{"formula": "amorphous form of InGaZnO4", "case": "O atom (bonded to 2 In and 1 Ga at 1.86 to 2.14 Å), defect-free, melt-quenched sample 1", "xc": "HSE06 on r²SCAN geometries", "remark": "such values missed their lab check; a learned potential made the glass; the sign means little, as η is near 1", "¹⁷O quadrupolar coupling constant C_Q [MHz]": 3.85}